Computed values

Crystal & Space group & Theory & Result \\
\hline
triclinic BaSc22C17 & P-1 & DFT (r2SCAN) & density 3.50 g cm⁻³; E_coh per atom 6.03 eV atom⁻¹ \\
NaPt & P-6m2 & DFT (r2SCAN) & net magnetization 0.00 μB per atom \\